{"compound": "BaFeRhO6", "space_group": "P312", "system": "at 1.5 GPa", "method": "DFT-PBEsol", "remark": "doubtful", "volume strain εV [%]": -1.587}
{"compound": "MgZn5S4Se2", "space_group": "P3m1, trigonal", "system": "under 1 GPa", "method": "hybrid DFT (HSE06)", "volume strain εV [%]": -1.379}
{"compound": "Ga2In5As2Sb5", "space_group": "R3m, rhombohedral", "system": "under 0.5 GPa", "method": "DFT (r2SCAN)", "volume strain εV [%]": -0.916}
{"compound": "ordered In0.8Ga0.2Sb", "space_group": "R-3m, rhombohedral", "system": "under 3 GPa", "method": "DFT (r2SCAN)", "volume strain εV [%]": -4.648}